Computed values

With DD-PBE0 on HSE06 geometries, we obtain for C on N's site next to C on N's site in h-BN in P63/mmc (at the measured lattice, charge +1, spin 1/2, about C2v symmetry, nucleus: B with 1 N at 1.42 Å and 2 C at 1.51 Å, 1.51 Å from the atom with the most spin) an isotropic ¹¹B hyperfine coupling a of -17.3 MHz, an axial ¹¹B hyperfine coupling b (A∥ = a + 2b) of 2.92 MHz, a quadrupole coupling eQVzz/h of ¹¹B of 4.24 MHz and a net spin on the atom (in its Voronoi cell) of 0.065 electrons.